- elementary step N2O* → N2* + O* on O-covered Mo(110) with 10.7 preadsorbed O atoms per nm², periodic surface cell of 1.12 square nanometres: harmonic transition-state theory on RPBE//rev-vdW-DF2 (remark: the layer rearranges into a higher form than its reference, and a lower one may exist; an adsorbed state may be short-lived; it may split as it lands; the layer has a lower arrangement that the search missed) log10 of the forward rate constant in s⁻¹ (200 °C) 11.9, log10 of the forward rate constant in s⁻¹ (300 °C) 12.1, log10 of the forward rate constant in s⁻¹ (400 °C) 12.3
- reaction Rh(acac)(cod)* + O* → Rh(acac)* + cyclo[CH(O)CH2CH2CHCHCH2CH2CH]* on Rh(211), acac: acetylacetonate, cod: 1,5-cyclooctadiene: harmonic transition-state theory on r²SCAN+rVV10//rev-vdW-DF2 (remark: the same calculation in rev-vdW-DF2 missed its lab check on barriers; the barrier may be far too high, as the path may not begin at the reactant's lowest pose; only an estimate, as no saddle converged; the slab's lower magnetic state isn't used) log10 of the forward rate constant in s⁻¹ (200 °C, per site at unit coverages) -9.8, log10 of the forward rate constant in s⁻¹ (300 °C, per site at unit coverages) -5.7, log10 of the forward rate constant in s⁻¹ (400 °C, per site at unit coverages) -2.9, log10 of the backward rate constant in s⁻¹ (300 °C, per site at unit coverages) -3.6
- reaction chd* → cyclo[CH2CHCHCHCHCH]* + H* on Ru(0001) precovered with 3.1 Me-amd per nm², 1.59 nm² cell, Me-amd: N,N'-dimethylacetamidinate, chd: 1,3-cyclohexadiene: harmonic transition-state theory on rev-vdW-DF2 (remark: this method missed its lab check on clean surfaces' barriers; may be too fast, as any rise to the separated fragments isn't counted) log10 of the forward rate constant in s⁻¹ (200 °C) 4.8, log10 of the forward rate constant in s⁻¹ (300 °C) 5.7, log10 of the forward rate constant in s⁻¹ (400 °C) 6.3
- reaction Ir(C2H4)2(acac)* → Ir(CH3C(O)CC(CH3)O)(C2H4)2* + H* on Ir(211) precovered with 1.6 acac per nm², 1.82 nm² cell, acac: acetylacetonate: harmonic transition-state theory on RPBE//rev-vdW-DF2 (remark: the layer has a lower arrangement that the search missed; the layer rearranges into a higher form than its reference, and a lower one may exist; the search may have missed a lower arrangement of the layer; may be too fast, as any rise to the separated fragments isn't counted; the reactant is unbound in this method, so this means little) log10 of the forward rate constant in s⁻¹ (200 °C) -0.5, log10 of the forward rate constant in s⁻¹ (300 °C) 1.6, log10 of the forward rate constant in s⁻¹ (400 °C) 3.2